First-principles data

Sc2SeTe2, sheet, +1.2% uniaxial strain in its plane, at right angles to a shortest lattice vector | DFT-PBEsol | hole effective mass m_h* harmonically averaged over directions 0.171 m_0 | strain-induced change in total energy 0.817 meV per atom | uniaxial stress (tension positive) 0.838 N/m
SnSi5 (space group C2/m), -1.5% biaxial strain in the (100) plane | DFT (LDA) | V/N 21 Å3/atom
ordered Sc0.75In0.25N (space group C2/m) | DFT-r2SCAN | lattice parameter a 10.17 Å | cell parameter along the b axis 4.538 Å | unit cell dimension c 9.066 Å | ρ 5.422 g/cm³ | nearest-neighbor distance averaged over all atoms 2.238 Å | cell angle beta (conventional cell) 116.4 °
VInAs (space group C2) | MACE-MPA-0 (machine-learned potential) (remark: doubtful: it relaxed to a cell whose proportions differ from the given one's by over 8%) | V/N 19 Å3/atom
AlCuTe2, 2D sheet, +3% uniaxial strain in its plane, at right angles to a shortest lattice vector | HSEsol | ionization potential (IP) 5.1 eV
GaAl3 (space group Cmmm) | DFT-PBEsol | minimum optical phonon frequency ω_min at the Γ point (imaginary modes negative) 82.88 cm⁻¹
GeSi5 (space group C2/m), +1.2% biaxial strain in the (100) plane | HSE06@PBE | calculated E_gap 0.7 eV
MoSi6W2 (space group C222), -0.8% biaxial strain in the (100) plane | PET-MAD-S 1.6 (machine-learned potential) | strain-induced change in total energy 2.557 meV per atom | average in-plane stress (σ_xx + σ_yy)/2 (tensile > 0) -3.812 GPa
HfO8TiZr2 (space group I-4), -2% uniaxial strain along [110] | DFT-PBEsol | calculated minimum vertical band gap 3.450 eV
β-TiBr3 (space group P63/mcm), +3.6% biaxial strain in the (0001) plane, other dimensions held | DFT (LDA) | magnetization M 0.0 μB/atom
Ni2STe (space group R3m), -1.2% biaxial strain in the (0001) plane | PBE+D3(BJ) | V/N 16 Å3/atom
ordered Ge1.5Si1.5N4 (space group P-6), +1.5% uniaxial strain along [1-100] | DFT-HSE06 | calculated E_gap 4.6 eV
Ge3N2P2 (space group Pm), +2% biaxial strain in the (001) plane, other dimensions held | DFT-PBE | nearest-neighbor distance averaged over all atoms 2.044 Å | minimum distance from P to its nearest neighbors 2.261 Å | distance from P to its farthest first-shell neighbor 2.715 Å
HfLi8O6 (space group R-3) | HSE06@PBE | calculated E_gap 7.4 eV
Al2PAs (space group R3m) | r2SCAN+D3(BJ) | stiffness matrix element C13 43.01 GPa | stiffness matrix element C33 169.7 GPa | stiffness matrix element C44 42.56 GPa | ν (Hill average) 0.261 | Vickers hardness H_V from an empirical formula 7.311 GPa | isotropic aggregate V_P 6.951 km/s
AlIn2O6Sc (space group Cm) | DFT-PBE | minimum distance from Al to its nearest neighbors 1.835 Å | distance from Al to its farthest first-shell neighbor 2.193 Å